| crystal | symmetry | functional | mass density [g cm⁻³] | signed distance to the hull of all other phases (positive above) [meV atom⁻¹] | cohesive energy (E$_{coh}$) [eV per atom] |
|---|---|---|---|---|---|
| monoclinic hafnium molybdate | C2/c | r2SCAN+rVV10 | 5.91 | -4 | 6.35 |